crystal; space group; case; theory; remark; result
[ScF₂(H₂O)₄]⁺(aq); -; octahedral, singlet; B3LYP-D4/C-PCM with no outer waters; -; "bond length r(O-H) at the H bearing the most positive charge 0.971 angstrom; vibrational ZPE 261.1 kJ/mol; CN of Sc 6"
bare rutile SnO2(110); -; ligand transfer O* + Hhfac → O-H* + hfac*, which hands hfac to a top Sn atom (originally bonded to 5 O), 1.29 nm² cell; transition-state theory on HSE06-D3(BJ)//r²SCAN+rVV10; "not checked against measurements; a lower path may exist; sensitive to the slab's thickness"; "log10 k (k in s⁻¹) at 150 °C, starting from the adsorbed state 11.6; log10 k (k in s⁻¹) at 250 °C, starting from the adsorbed state 11.9; log10 k (k in s⁻¹) at 350 °C, starting from the adsorbed state 12.1"
orthorhombic RhSi (rhodium silicide); Pnma, #62; randomly distributed substitutional Rh on Si sites, 3.0 per 100 lattice sites, or 6% of the Si sites; r²SCAN on PBEsol geometries; a cell changed shape, which a film might not allow; electronic density of states at the Fermi energy, N(EF) 0.37 states/(eV atom)
OH-terminated amorphous Ta₂O₅ (4.7 OH nm⁻²); -; reaction Ru(dmbd)(CO)3 → Ru(dmbd)(CO)2* + CO (Ru(dmbd)(CO)3 = tricarbonyl(2,3-dimethylbutadiene)ruthenium), 1.27 nm² cell, gas at 10 Pa; transition-state theory on rev-vdW-DF2//r²SCAN+rVV10; "this method missed its lab check on sticking probabilities; one patch of a glass that a learned potential made; other bonds change too; the slab has a lower form"; "lg(r_net / s⁻¹) per site, competing pathways excluded, T = 150 °C -11.3; lg(r_net / s⁻¹) per site, competing pathways excluded, T = 250 °C -9.3; lg(r_net / s⁻¹) per site, competing pathways excluded, T = 350 °C -7.9; lg(r_net / s⁻¹) per site, competing pathways excluded, T = 450 °C -6.9"
AlH₂I/NiAl(110) with mixed Al/Ni termination; -; -; rev-vdW-DF2; -; "ΔZPE_ads 0.06 eV; net atoms-in-molecules (AIM) charge of the adsorbate -0.06 e; ΔWF on adsorption, 0.94 nm² per adsorbate 0.28 eV; highest harmonic vibrational frequency of the adsorbate 1587 1/cm"
amorphous InGaZnO4 of low density (5.53 g/cm³); -; O atom (bonded to 2 Ga and 1 Zn at 1.82 to 1.97 Å), defect-free, quenched sample 7; r2SCAN; "such values missed their lab check; a learned potential made the glass"; "¹⁷O quadrupolar coupling constant C_Q 5.88 MHz; η (EFG) 0.01"
reaction AlCpI2* → AlI2* + (Cp)* on Al/Co-terminated CoAl(110); -; -; harmonic transition-state theory on optB88-vdW//rev-vdW-DF2; "the same calculation in rev-vdW-DF2 missed its lab check on barriers; a bond is so stretched that an adsorbate may be little more than its pieces; close to its periodic image, so may depend on the cell's size; the barrier may be far too high, as the path may not begin at the reactant's lowest pose; only an estimate, as no saddle converged"; "log10 kf(200 °C) in s⁻¹ 5.7; log10 kf(300 °C) in s⁻¹ 7.0; log10 kf(400 °C) in s⁻¹ 8.0"
gas-phase reaction CH3NC(CH3)NCO → CH3NCCH2 + NHCO; -; -; transition-state theory on r²SCAN-D4//ωB97M-V with Lindemann falloff; the same calculation in ωB97M-V missed its lab check on main-group rates; log10 k (s⁻¹) at 300 °C in 100 Pa N₂ -1.8
gaseous BiF5; -; name: bismuth pentafluoride; ωB97M-V//ωB97X-D3(BJ); -; "F 2p character of the excess-electron orbital in the relaxed anion 60 %; Bi 6s character of the excess-electron orbital in the relaxed anion 37 %; √⟨r²⟩ of the excess-electron orbital at the anion's equilibrium structure 2.0 angstrom"
gaseous HfCl; -; name: hafnium monochloride; ωB97M-V//ωB97X-D3(BJ); spin-contaminated; "Hf 5d component of the MO emptied upon vertical ionization 79 %; Hf 6s component of the MO emptied upon vertical ionization 11 %; vacated-MO fraction outside the free atoms' occupied AO shells (vertical ionization) 10 %; hole-orbital RMS radius (vertical ionisation) 1.4 angstrom"
clean GaAs(001)-β2(2×4); -; reaction H2O(g) → OH* + H* (dissociative adsorption) at the two atoms of one dimer (bare As and bare As), the dimer is a top one, 2.55 nm² cell; r²SCAN+rVV10; -; "new O-As bond length in the product 1.94 angstrom; new H-As bond length in the product 1.51 angstrom"
Ru on free-standing pristine graphene under +4% biaxial strain (tensile); -; -; rev-vdW-DF2 on r²SCAN+rVV10 geometries; "not checked against measurements; assumes that the spin changes freely"; trans-sheet penetration energy barrier measured from the as-landed position 6.26 eV